formula; symmetry; theory; remark; mixing energy relative to Bi2P2Te3 and Bi2P2S3 in the R-3m structure [meV/atom]
Bi2P2Te2S; P2/m; PBEsol; doubtful: the cell and its end members may not have kept one structure; 8.888